First-principles data

With G0W0@ωB97X-D3(BJ)//ωB97X-D3(BJ), we obtain for gaseous NbOF3 (name: trifluorooxoniobium) (remark: not checked against measurements) a binding energy of occupied level 7, counted from the highest, with levels of like energy grouped of 27.9 eV and a binding energy of occupied level 8, counted from the highest, with levels of like energy grouped of 36.8 eV.